Formula, Space group, System, Theory, Remark, "Relaxed ΔW_sep per Ag atom (bulk-to-surface E_seg, negative if embrittling) [eV]", Relative shift of the relaxed separation work from the pure-crystal value [%]
Cu, Fm-3m, "(111) cleavage through a layer of substitutional Ag on Cu sites, silver sheet concentration 9.04/nm², equivalent to 1 in every 2 primitive planar cells, neutral supercell, split at an interlayer distance of 2.06 Å", DFT-r2SCAN, this method missed its lab check, -0.50, -23.0